## SnGeSiO6 in P312, -3% biaxial strain in the (0001) plane
DFT (PBEsol) results
calculated smallest direct gap: 2.953 eV

## NaK2Cl3 in I4/mmm
DFT (LDA) results
calculated smallest direct gap: 5.021 eV

## Ba2SrCaO4 in P2/m, under +5.4% shear between [100] and [010]
hybrid DFT (HSE06) results
calculated smallest direct gap: 3.568 eV

## GeN3Cl in P21/m
PBE0 results
calculated smallest direct gap: 4.748 eV

## Sc5AlN6 in P2/m
DFT (r2SCAN) results
calculated smallest direct gap: 0.542 eV

## CdPb4S2Se3 in Imm2, in the CdHg4S2Se3 lattice
HSE12s+SOC results
remark: doubtful: the gap is so narrow that the bands may be crossed or inverted
calculated smallest direct gap: 0.084 eV

## monoclinic indium germanate, under +1.2% shear between [100] and [010]
WC results
calculated smallest direct gap: 2.068 eV
experimental value: unstrained In2Ge2O7 (C2/m): band gap 4.43 eV

## Ba2HfSe4 in I4/mmm, biaxially strained by +1.5% in the (001) plane
hybrid DFT (HSE06) results
calculated smallest direct gap: 1.415 eV
energy relative to the unstrained cell: 4.636 meV/atom
mean in-plane stress, positive in tension: 1.529 GPa

## SrCaAg2P2 in P-3m1
hybrid DFT (HSE06) results
calculated smallest direct gap: 0.888 eV

## CdZn3Se2Te2 in Pm
DD-r2SCANH results
calculated smallest direct gap: 1.800 eV

## ScGaAlN3 in I4mm
DFT (LDA) results
calculated smallest direct gap: 0.655 eV

## K2TlAsCl6 in R3, (11-20) biaxial strain, ε∥ = +1.6%, ε⊥ = 0
DD-RSH-CAM results
remark: doubtful: the cells may differ in a second way, such as a distortion that only some of them made, so their differences needn't come from the stated change
calculated smallest direct gap: 4.441 eV

## K3Cu3P2 in R-3m, under an applied pressure of 1 GPa
hybrid DFT (HSE06) results
calculated smallest direct gap: 2.079 eV

## Rb3KO2 in P-4m2
PBE0-1/3 results
calculated smallest direct gap: 4.161 eV

## NaScO2 in I-42d
AK13 results
calculated smallest direct gap: 6.007 eV

## ZrSn2S6 in R-3
r2SCAN+D3(BJ) results
calculated smallest direct gap: 1.224 eV

## LuAlB2O6 in R-3
HSEsol results
calculated smallest direct gap: 7.755 eV

## AgCuIn2S2Te2 in C2
hybrid DFT (HSE06) results
calculated smallest direct gap: 0.959 eV

## Sr2HfO3F2 in P4/nmm
HISS results
calculated smallest direct gap: 6.480 eV

## rhombohedral antimony telluride in R-3m
HSEsol results
calculated smallest direct gap: 0.381 eV

## YAlF6 in Fm-3m
DD-r2SCANH results
calculated smallest direct gap: 13.73 eV

## Si3Ge2Sn in I-4m2, under an applied pressure of 2 GPa
hybrid DFT (HSE06) results
calculated smallest direct gap: 0.758 eV

## Na2CaSnSTe3 in Cm, biaxially strained by +3% in the (100) plane
B3LYP results
calculated smallest direct gap: 2.130 eV

## InAl2P3 in Imm2, under an applied pressure of 1 GPa
DD-RSH-CAM results
calculated smallest direct gap: 2.373 eV